Simulation summary

crystal, symmetry, method, remark, enthalpy of formation [eV/atom], experiment
Ru2Ta, I41/amd, WC, doubtful: it includes the strain energy of another functional's geometry, -0.23, -
RbCs3Ge2Cl6Br2, Amm2, HSE06 hybrid DFT, -, -1.54, -
IrSc6Sb2, P-62m, PET-OMAD-S (machine-learned potential), -, -0.84, -
IrSiTe, P21/c, r2SCAN meta-GGA, -, -0.56, -
MnMg2Br6, P-31m, SCAN+rVV10, -, -1.71, -
TlSeO2F, P21/m, HSE06 hybrid DFT, -, -1.14, -
Al2Zr6P, P-62m, MS-B86bl, doubtful: it includes the strain energy of another functional's geometry, -0.63, -
Pt4BaB4, I4/m, GGA-PBEsol, -, -0.43, -
Sb4SiSe8, F-43m, MS2, -, -0.25, -
Al3Co3Cu2Ta, Amm2, MACE-MPA-0 (machine-learned potential), -, -0.23, -
Ta10IrPd, P-1, r²SCAN+SOC, -, -0.23, -
Ga2Au4Ag4Sb, C2/m, HSE06 hybrid DFT, -, -0.06, -
powellite (MoCaO4), -, vdW-DF2, doubtful: it includes the strain energy of another functional's geometry, -2.93, "formation enthalpy = -1541.4 kJ/mol (single crystal, 298 K)"
Hg2GePbP4, I-4, GGA-PBEsol, -, 0.09, -
ZnLa8, I4/mmm, r²SCAN+SOC, doubtful: it includes the strain energy of another functional's geometry, 0.00, -
ordered Mo0.5W0.5O3, P1, DFT-LDA, doubtful: it includes the strain energy of another functional's geometry, -2.39, -
La5AuSn2, Pbam, HSE06 hybrid DFT, -, -0.78, -
HfGa2-type Al2Ti, -, DFT-LDA, doubtful: it includes the strain energy of another functional's geometry, -0.47, -
Pd4Sr2As3, I-4m2, DFT-LDA, doubtful: it includes the strain energy of another functional's geometry, -0.82, -
SbAlTe3, P21/m, r2SCAN meta-GGA, -, -0.24, -
Cd3Zn2SeTe4, Imm2, HSE06 hybrid DFT, -, -0.63, -
Mg4In3, P63/m, HSE06 hybrid DFT, -, -0.08, -
HfZrMo4O16, C2/m, optB88-vdW, doubtful: it includes the strain energy of another functional's geometry, -2.59, -
Ti2ZrHfTe8, C2/m, PET-OMat-S (machine-learned potential), doubtful: it includes the strain energy of another functional's geometry, -0.77, -
TaCs3O4, I-42m, r2SCAN meta-GGA, -, -2.39, -
Nb2MnFe2Al, Cmcm, MS1, doubtful: it includes the strain energy of another functional's geometry, -0.25, -
Bi2AsTe, R-3m, r2SCAN meta-GGA, -, -0.02, -
V4CrTe4, I4/m, GGA-PBEsol, -, -0.27, -
AuHf2Si2, P4/mbm, DFT-LDA, doubtful: it includes the strain energy of another functional's geometry, -0.72, -
ReMo2Se6, Cm, r²SCAN+SOC, doubtful: it includes the strain energy of another functional's geometry, -0.53, -
InGa5N3PAs2, Cm, GGA-PBEsol, -, -0.05, -
Ru4YAs10P2, P1, r2SCAN meta-GGA, -, -0.53, -